Compound	System	Functional	Remark	log10 of an upper bound on the high-pressure rate constant in s⁻¹ at 200 °C	log10 of an upper bound on the high-pressure rate constant in s⁻¹ at 300 °C	log10 of an upper bound on the high-pressure rate constant in s⁻¹ at 400 °C
gas-phase reaction Ga(dmp)3 → Ga(dmp)2 + dmp	dmp: 3-dimethylaminopropyl	a collision-limit estimate on ωB97M-V//PBE0-D3(BJ)	not checked against measurements	-13.2	-7.0	-2.7
the gas-phase reaction Sn(allyl)2 → Sn(allyl) + allyl	-	a collision-limit estimate on PBE0-D3(BJ)	not checked against measurements	0.1	3.4	5.7